According to DFT-HSE06, interstitial C near the interface of SiO2 on 4H-SiC(1-100) (0.6 Å into the amorphous SiO2 from interface 2, bonded to 1 O + 1 Si at charge +2, bonded to 3 Si at charge -2) (remark: one site in one model; one charge is only metastable; includes a wider rearrangement of the stack; its rebonding leaves an atom further out short of a bond; the defect moves or rebonds away from this site; this method missed its lab check) has an ε(-1/-2) − E_VBM, 4H-SiC of 3.58 eV, a -1/-2 charge-transition level with respect to the 4H-SiC CBM, positive below it of -0.45 eV, an Et − Ev (-1/-2), a-SiO₂ of 6.06 eV and a separation between the amorphous SiO₂ conduction-band edge and the -1/-2 trap level, EC − Et of 1.41 eV.